crystal, space group, system, expt., functional, result
HfSe2, -, "sheet, -0.8% biaxial strain in its plane", -, LDA, "energy relative to the unstrained cell 1.589 meV/atom; mean in-plane stress, positive in tension -0.751 N/m"
Sb₂Se₂Te, -, "ultrathin sheet, strained +1.5% along both in-plane axes", -, r²SCAN, calculated band gap 0.78 eV
rock-salt tin telluride, Fm-3m, -, "band gap = 0.18 eV (NaCl type, 300 K)", optB88-vdW, calculated smallest direct gap 0.249 eV
AlGa₂Sb₃, P3m1, -, -, GW (G0W0@PBEsol), calculated band gap 0.80 eV
V₂ScK₂CsO₈, P-3m1, "uniaxial ε_[11-20] = -3%, ε_⊥ = 0", -, PBE, mean distance to the nearest neighbour 1.990 Å; shortest distance from Cs to its first shell of neighbours 3.174 Å; longest distance from Cs to its first shell of neighbours 3.412 Å
WMnNaO₄, P4₁22, -, -, PBE+U, net magnetic moment 0.57 μB per atom
Mg₃BeO₄, I-42m, -, -, PBEsol, mean electron effective mass 0.36 electron masses
AlGa₂ScN₄, Cm, -, -, MACE-MPA-0 (machine-learned potential), highest zone-centre vibration of the computed cell 650.0 cm⁻¹; energy relative to the P4mm order -12.09 meV/atom